formula & space group & theory & computed bandgap energy [eV] \\
\hline
CdMgGe & I-4m2 & PBE & 0.00 \\